SiO2 glass, reaction Si-O + HBr → Si-Br + H-O of one molecule with one Si-O bond, avg. over 3 typical bond sites
functional: r2SCAN+rVV10
remark: barely checked against measurements; a learned potential made the glass; probably about 0.2 eV too low, to judge by coupled cluster on molecules; at some sites the attacked bond doesn't fully break
transition state energy E_TS (referenced to the free gas and pristine glass): 1.65 eV
E_act with respect to the molecule's most favorable state next to the bond: 1.70 eV

W (110), bare, reaction [C2H3O2]* + Hf(OiPr)4 → OiPr* + [C2H3O2]Hf(OiPr)3* (Hf(OiPr)4 = tetraisopropoxohafnium) at a full inhibitor layer of acetic acid (bound by AcOH → C2H3O2* + ½ H2; 7.4 per nm²), less one molecule per cell,, lateral cell area: 1.48 nm²
functional: r2SCAN+rVV10
remark: not checked against measurements; from a constrained structure, not a true saddle
apparent barrier (transition state vs. separated reactants): 3.54 eV
reaction barrier from the adsorbed state: 4.30 eV

amorphous HfO2 surface with an OH density of 6.7 nm⁻², reaction Hf(NMe2)4 → HfC8H24N4(H)* (in which the surface's O-H bond parts, with what it took from the surface in brackets; Hf(NMe2)4 = tetrakis(dimethylamido)hafnium) at a full inhibitor layer of trimethoxy(propyl)silane (bound by Si(nPr)(OMe)3 + H* → SiC5H13O2* + CH4O; 2.5 per nm²), lateral cell area: 1.19 nm²
functional: rev-vdW-DF2//r2SCAN+rVV10
remark: not checked against measurements; an unconfirmed saddle; one patch of a glass that a learned potential made
apparent barrier (transition state vs. separated reactants): 0.70 eV
reaction barrier from the adsorbed state: 1.28 eV
E_TS(inhibited) − E_TS(uninhibited), each at its best site: 2.57 eV

amorphous Al2O3 with 7.2 OH per nm², reaction O-[C2H6ClSi]* + MoCl5 → O-MoCl4* + [C2H6ClSi]Cl at a full inhibitor layer of dichlorodimethylsilane (bound by SiMe2Cl2 + H* → SiC2H6Cl* + HCl; 3.6 per nm²), 1.11 nm² cell
functional: rev-vdW-DF2//r2SCAN+rVV10
remark: not checked against measurements; from a constrained structure, not a true saddle; one patch of a glass that a learned potential made; the slab has a lower form
apparent barrier (transition state vs. separated reactants): 2.93 eV
reaction barrier from the adsorbed state: 3.40 eV

Ru (0001), bare, reaction [C6H17N2Si]* + Ru(PhEt)(Et-chd) → [C6H17N2Si]Ru(PhEt)* + Et-chd (Ru(PhEt)(Et-chd) = (1-ethyl-1,4-cyclohexadiene)(ethylbenzene)ruthenium) at a full inhibitor layer of bis(dimethylamino)dimethylsilane (bound by SiMe2(NMe2)2 → SiC6H17N2* + ½ H2; 1.9 per nm²), lateral cell area: 1.57 nm²
functional: rev-vdW-DF2//r2SCAN+rVV10
remark: not checked against measurements; from a constrained structure, not a true saddle
apparent barrier (transition state vs. separated reactants): 2.33 eV
reaction barrier from the adsorbed state: 3.01 eV

amorphous Si3N4 with 4.3 NH2 and 4.3 NH per 100 Å² of surface, reaction N-H* + Mo(NtBu)2(NMe2)2 → N-Mo(NtBu)2(NMe2)* + HNMe2 (Mo(NtBu)2(NMe2)2 = bis(tert-butylimido)bis(dimethylamido)molybdenum) at a full inhibitor layer of butanal (bound by butanal → C4H8O*; 0.9 per nm²), lateral cell area: 1.16 nm²
functional: ωB97M-V//r2SCAN+rVV10
remark: not checked against measurements; its edge-sharing tetrahedra may be unusually reactive; one patch of a glass that a learned potential made; the slab has a lower form
apparent barrier (transition state vs. separated reactants): -0.37 eV
E_TS(inhibited) − E_TS(uninhibited), each at its best site: 0.05 eV
reaction energy from the separated reactants to the adsorbed products: -1.34 eV
ΔE_r for non-interacting reactants going to non-interacting products: -0.87 eV

Cu (111), bare, reaction Ru(EtCp)2 → C14H17Ru* + H* (by C-H scission; Ru(EtCp)2 = bis(ethylcyclopentadienyl)ruthenium) at a full inhibitor layer of ethanethiol (bound by EtSH → C2H5S* + ½ H2; 6.1 per nm²), less one molecule per cell,, lateral cell area: 1.48 nm²
functional: optB88-vdW//r2SCAN+rVV10
remark: not checked against measurements
apparent barrier (transition state vs. separated reactants): 0.81 eV
reaction barrier from the adsorbed state: 1.82 eV
E_TS(inhibited) − E_TS(uninhibited), each at its best site: 0.64 eV
reaction energy from the separated reactants to the adsorbed products: 0.37 eV

W native oxide, modeled as a-WO3 with 4.1 OH/nm², reaction O-H* + Ru(acac)2(CO)2 → O-Ru(acac)(CO)2* + Hacac (Ru(acac)2(CO)2 = bis(acetylacetonato)dicarbonylruthenium), lateral cell area: 1.46 nm²
functional: ωB97M-V//r2SCAN+rVV10
remark: r2SCAN+rVV10 missed its lab check on barriers; a higher saddle may lie on the way; one patch of a glass that a learned potential made; the saddle covers only part of the step
apparent barrier (transition state vs. separated reactants): -0.66 eV